Calculated properties

r²SCAN gives NiZr2Sb (No. 11) a PDOS(E_F) of zirconium 4d orbitals per eV per atom of Zr of 0.97, a PDOS(E_F) of nickel 3d orbitals per eV per atom of Ni of 0.61, a PDOS(E_F) of antimony 5s orbitals per eV per atom of Sb of 0.009 and a PDOS(E_F) of antimony 5p orbitals per eV per atom of Sb of 0.11.